With ωB97X-D3(BJ), we obtain for gaseous Mg(NMe2)⁻ (singlet, anion of: (dimethylamido)magnesium) a d(Mg–N) of 2.011 Å. With PBE0-D3(BJ), we obtain for gaseous Mg(triaz)2 (triaz: 1,3-diisopropyltriazenido) a Mg-N bond length (central atom to ligand) of 2.059 Å, an IAO partial charge of the central Mg atom of 1.45 e and a central-atom Mg charge from Bader charge analysis of 1.71 e.